We ran HSE06+D3 on an isolated sheet of VCl3 in P-31m (2-layer-thick film) and found that its mean NN distance is 2.381 angstrom, its thickness t measured between outermost atomic centres is 8.718 angstrom and its mean interlayer spacing ⟨d⟩ is 6.034 angstrom. We ran DFT (r2SCAN) on the (001) face of Cu4Pt3 in C2/m (12.2 Å thick layer) and found that its mean NN distance is 2.555 angstrom, its film thickness (nucleus to nucleus) is 11.12 angstrom and its closest atom–atom distance is 2.500 angstrom. When the (100) face of AlZn2Cu in Pmmn (8.6 Å thick layer) is calculated with DFT (r2SCAN), the mean NN distance is 2.602 angstrom, the film thickness (nucleus to nucleus) is 6.755 angstrom and the closest atom–atom distance is 2.574 angstrom. We ran DFT (r2SCAN) on the (111) face of Te in Pm-3m (9.1 Å thick layer) and found that its mean NN distance is 3.054 angstrom, its film thickness (nucleus to nucleus) is 6.739 angstrom and its closest atom–atom distance is 3.021 angstrom. When the (110) face of ZrK2F6 in C2/c (11.3 Å thick layer) is calculated with hybrid DFT (HSE06), the mean NN distance is 2.204 angstrom, the film thickness (nucleus to nucleus) is 10.06 angstrom and the closest atom–atom distance is 2.017 angstrom. We ran DFT (r2SCAN) on the (11-20) face of Al3Cu3Pt4 in P3m1 (6.2 Å thick layer) and found that its mean NN distance is 2.486 angstrom, its film thickness (nucleus to nucleus) is 4.252 angstrom and its closest atom–atom distance is 2.444 angstrom. We ran DFT-PBEsol on a (010) film of Mg2PtAg3O6 (about 14 Å thick ({11-20} on the underlying hexagonal axes), with Sr for the outermost Mg) and found that its mean NN distance is 2.025 angstrom, its thickness t measured between outermost atomic centres is 12.94 angstrom and its first-neighbor distance from a substitutional site to the film's host atoms is 2.344 angstrom. When the (11-20) surface of B5SbAs4 in R3m (5.2 Å film) is calculated with DFT (r2SCAN), the mean NN distance is 2.061 angstrom, the film thickness (nucleus to nucleus) is 4.262 angstrom and the closest atom–atom distance is 2.021 angstrom. We ran HSE06+D3 on a sheet of Re2STe3 in P-1 (1 layer) and found that its mean NN distance is 2.493 angstrom, its thickness t measured between outermost atomic centres is 3.655 angstrom, its a-axis length is 6.830 angstrom and its b is 7.015 angstrom. We ran DFT-PBEsol on the (110) face of Pt5MoV4 in P4/mmm (7.6 Å thick layer) and found that its mean NN distance is 2.585 angstrom, its film thickness (nucleus to nucleus) is 5.593 angstrom and its closest atom–atom distance is 2.520 angstrom. We ran hybrid DFT (HSE06) on the (010) face of GaInB2As4 in P1 (5.5 Å thick layer) and found that its mean NN distance is 2.184 angstrom, its film thickness (nucleus to nucleus) is 4.372 angstrom and its closest atom–atom distance is 2.029 angstrom. We ran DFT (r2SCAN) on the (110) face of GaZnMg4 in P4/mmm (6.9 Å thick layer) and found that its mean NN distance is 2.822 angstrom, its film thickness (nucleus to nucleus) is 5.082 angstrom and its closest atom–atom distance is 2.791 angstrom.